With r2SCAN meta-GGA, we obtain for Zr6Ga2CN (Amm2) (2 + 2 superlattice) a density of states within about 0.4 eV of the Fermi level of 0.579 states/eV per atom.
With DFT (PBEsol), we obtain for Cd6 Zr1 (Fm-3m) a density of states within about 0.4 eV of the Fermi level of 0.844 states/eV per atom.
With TM, we obtain for Rh1 V2 (C2/m) a density of states within about 0.4 eV of the Fermi level of 1.036 states/eV per atom.
Calculations on Co1 Ta2 (I4/mcm) with DFT (PBEsol) yield a density of states within about 0.4 eV of the Fermi level of 0.910 states/eV per atom.
With DFT-LDA, we obtain for Cd1 Hg1 Se2 (P4/nmm) (4/4 superlattice) a density of states within about 0.4 eV of the Fermi level of 0.415 states/eV per atom.
Calculations on Al2 Au2 Ba1 (P4/nmm) with r2SCAN meta-GGA yield a density of states within about 0.4 eV of the Fermi level of 0.544 states/eV per atom.
With LAK, we obtain for Al3 Cu1 Ru2 (Cmmm) a density of states within about 0.4 eV of the Fermi level of 0.277 states/eV per atom.
Calculations on Co3 Cu2 Ni3 (Pmm2) (1/1 superlattice) with DFT (PBEsol) yield a density of states within about 0.4 eV of the Fermi level of 1.150 states/eV per atom, a spin polarisation near the Fermi level of -66.03 % and a largest spin moment on one atom of 1.647 μB.
With DFT (PBEsol), we obtain for Hf4 Ni1 (I4/mmm) a density of states within about 0.4 eV of the Fermi level of 1.022 states/eV per atom.
Calculations on alpha-TiPd with r2SCAN meta-GGA yield a density of states within about 0.4 eV of the Fermi level of 1.074 states/eV per atom.
With HSE06+D3(BJ), we obtain for S5 Se2 Sn2 Te1 Zr2 (P3m1) (2/2 superlattice) a density of states within about 0.4 eV of the Fermi level of 0.092 states/eV per atom.
With DFT (PBEsol), we obtain for Co1 Ir1 Mo2 Rh2 Ta2 (Pmmm) (1/1 superlattice) a density of states within about 0.4 eV of the Fermi level of 0.825 states/eV per atom, a shear modulus (Hill average) of 118.7 GPa, a Young's modulus (Hill average) of 312.2 GPa, a Poisson's ratio (Hill average) of 0.316, a longitudinal speed of sound in a polycrystal of 5.510 km/s and a transverse speed of sound in a polycrystal of 2.859 km/s.
With DFT-LDA, we obtain for Ca1 Co2 Ge1 Si1 (I4mm) a density of states within about 0.4 eV of the Fermi level of 0.548 states/eV per atom.
With r2SCAN meta-GGA, we obtain for CuIrAl10 (Pmmm) (2 + 2 superlattice) a density of states within about 0.4 eV of the Fermi level of 0.320 states/eV per atom.
With DFT (PBEsol), we obtain for B3 C2 Er1 Gd1 (Amm2) (1/1 superlattice) (remark: doubtful) a density of states within about 0.4 eV of the Fermi level of 0.985 states/eV per atom.
Calculations on Ta2W (P4/mmm) with HSE06 hybrid DFT yield a density of states within about 0.4 eV of the Fermi level of 0.761 states/eV per atom.
Calculations on Mn4 Pt1 (I4/m) with TPSS (remark: not the ground state; doubtful) yield a density of states within about 0.4 eV of the Fermi level of 1.436 states/eV per atom.
With r2SCAN meta-GGA, we obtain for Bi1 Lu1 O2 Y1 (Cmme) (2/2 superlattice) a density of states within about 0.4 eV of the Fermi level of 0.082 states/eV per atom.
Calculations on NiPtGe4 (P21212) (2 + 2 superlattice) with DFT (PBEsol) yield a density of states within about 0.4 eV of the Fermi level of 0.374 states/eV per atom, a shear modulus (Hill average) of 53.78 GPa, a Young's modulus (Hill average) of 141.3 GPa, a Poisson's ratio (Hill average) of 0.314, a longitudinal speed of sound in a polycrystal of 4.636 km/s and a transverse speed of sound in a polycrystal of 2.416 km/s.
Calculations on Al2 Nb1 Ti1 (P4/mmm) (1/1 superlattice) with HSE06 hybrid DFT yield a density of states within about 0.4 eV of the Fermi level of 0.452 states/eV per atom, a shear modulus (Hill average) of 81.13 GPa, a Young's modulus (Hill average) of 203.6 GPa, an elastic constant C11 of 293.8 GPa, an elastic constant C12 of 49.99 GPa and an elastic constant C13 of 84.32 GPa.
With DFT (PBEsol), we obtain for Ta4ReWMnCr (Pmm2) (1 + 1 superlattice) a density of states within about 0.4 eV of the Fermi level of 0.588 states/eV per atom and a highest zone-centre vibration of the computed cell of 273.9 cm⁻¹.
Calculations on Co1 Ir1 Nb2 Ni8 (Pmn2_1) (2/2 superlattice) with DFT (PBEsol) yield a density of states within about 0.4 eV of the Fermi level of 1.088 states/eV per atom, a spin polarisation near the Fermi level of -25.71 % and a largest spin moment on one atom of 1.452 μB.
With r2SCAN meta-GGA, we obtain for Hf4 N2 Ti1 Zr1 (Cmmm) (1/1 superlattice) a density of states within about 0.4 eV of the Fermi level of 0.556 states/eV per atom.
With DFT (PBEsol), we obtain for ZnCrN2 (P63mc) a density of states within about 0.4 eV of the Fermi level of 0.113 states/eV per atom.
With r2SCAN meta-GGA, we obtain for Cu5Al (P-62m) a density of states within about 0.4 eV of the Fermi level of 0.273 states/eV per atom.
Calculations on C2 Ge2 Pb1 Sn1 (Pmm2) (2/2 superlattice) with DFT-LDA (remark: doubtful: the cells may differ in a second way, such as a distortion that only some of them made, so their differences needn't come from the stated change) yield a density of states within about 0.4 eV of the Fermi level of 0.292 states/eV per atom.
With PBEsol+D3(BJ), we obtain for Au2 Ga1 Mg1 (P6_3/mmc) a density of states within about 0.4 eV of the Fermi level of 0.213 states/eV per atom.
Calculations on Ba1 Ca1 Ge2 Hg2 (P-3m1) (1/1 superlattice) with r2SCAN meta-GGA yield a density of states within about 0.4 eV of the Fermi level of 0.171 states/eV per atom.
Calculations on Ba1 Co2 Fe2 P4 Sr1 (C222) (1/1 superlattice) with HSE03 yield a density of states within about 0.4 eV of the Fermi level of 0.286 states/eV per atom.
Calculations on Ta5V5Cu2 (Pmma) (2 + 2 superlattice) with r2SCAN+SOC yield a density of states within about 0.4 eV of the Fermi level of 1.127 states/eV per atom.
With WC, we obtain for Sb3 Te2 (R-3m) a density of states within about 0.4 eV of the Fermi level of 0.528 states/eV per atom.
Calculations on Cd1 Co2 In2 Mg1 Ni2 (P-4m2) (1/1 superlattice) with HISS yield a density of states within about 0.4 eV of the Fermi level of 0.262 states/eV per atom, a spin polarisation near the Fermi level of -4.93 % and a largest spin moment on one atom of 1.871 μB.